Crystal, Space group, Case, Functional, Remark, Result
Mg₂NF(110), No. 141, t_film = 5.9 Å, HSEsol, -, computed electronic band gap 1.86 eV
MnNiSn(112̄0), No. 194, t_film = 6.5 Å, PET-OMat-S (machine-learned potential), -, surface energy γ 1.15 J/m²
Ni3Cu, P4/mmm, -, mBEEF, -, total magnetic moment per atom 0.48 μB/atom
DyCuOSe, No. 129, -, PET-OMat-S (machine-learned potential), not the ground state, V/N 16.5 Å³ per atom
aluminum (Al), No. 157, "neutral single vacancy (VAl) (site 1 of 4), supercell size: 54 atoms", DFT (PBEsol), -, average outward displacement of the defect's nearest neighbors -0.096 Å; max. displacement of host atoms 0.195 Å
Pd₅Se₈, No. 119, "neutral palladium monovacancy (VPd) (6-fold site), supercell size: 26 atoms", LAK, -, N(E) within ~0.4 eV of EF 0.435 states/eV per atom
TlMnAlF6, P312, "neutral H interstitial, 27-atom cell", DD-r²SCANH, -, computed energy of the lowest unoccupied state relative to the highest occupied state 6.306 eV; total spin magnetic moment of the cell 14 Bohr magnetons; highest spin magnetic moment among all atomic sites 4.693 Bohr magnetons
NaSr₂LaS₄, No. 10, "neutral strontium monovacancy (VSr) (site 2 of 2), supercell size: 32 atoms", DFT (PBEsol), -, total spin magnetic moment of the cell 1.99 Bohr magnetons; highest spin magnetic moment among all atomic sites 0.331 Bohr magnetons